Simulation summary

Crystal  Symmetry  System  Method  Remark  Result  experiment
CsLiO4Te (1 0 0)  I-4  slab thickness = 15.1 Å  PBE  -  electron affinity 4.16 eV  -
GeSiW (0 0 1)  Cmcm  slab thickness = 9.2 Å  PW91  -  work function 4.52 eV  -
rock salt zinc(II) oxide  -  -  r2SCAN  -  computed band gap 1.55 eV  ZnO (P63mc): band gap = 3.4 eV (0 K)
B12LaPb  P4/mmm  neutral B vacancy defect (VB) (site 2 of 3), 28-atom simulation cell, with respect to the elemental phases  PBE  doubtful: it includes the strain energy of another functional's geometry  defect formation energy 3.34 eV  -
ordered Zr0.5Ti1.5S3O  Amm2  -  r²SCAN+rVV10  doubtful  mean electron mass 0.37 electron masses  -
magnesium metagermanate ilmenite (11-20)  -  slab thickness = 9.8 Å  LDA  -  electron affinity 4.56 eV  -
InAl2N2P  P3m1  (11-20) surface, 3.5 Å film  r2SCAN  -  electron affinity 3.56 eV  -
Ag2Sr  Imma  -  PBEsol  -  density of states within about 0.4 eV of the Fermi level 0.397 states/eV per atom  -
Hf2IPSi2  P4mm  neutral Hf vacancy defect (VHf) (next to 4 P and 4 Si), 24-atom simulation cell, with respect to the elemental phases  r2SCAN  doubtful: it includes the strain energy of another functional's geometry  defect formation energy 5.62 eV  -
MoSeTe  P63mc  sheet, 2 layers  HSEsol  doubtful  electron affinity 4.77 eV  -
As2Ca4Se  P-6m2  -  SevenNet-0 (machine-learned potential)  -  energy of formation -1.27 eV per atom  -
S4Se2W3  Cm  atomically thin sheet, 1L  HSE06@PBE  doubtful  electron affinity 3.01 eV  -
GeSb2Te4 (GST124)  R3m  -  LDA  doubtful: the gap is so narrow that the bands may be crossed or inverted  computed smallest direct gap 0.192 eV  -
ordered ScTa0.5Nb0.5O4  P2  -  PBE  -  bulk modulus 172 GPa  -
AuCuSn2  Pnnm  -  MACE-MPA-0 (machine-learned potential)  without LO-TO splitting  top optical phonon 189 cm⁻¹  -
WMoO6  P4mm  -  optB88-vdW  -  computed gap between filled and empty levels 0.081 eV  -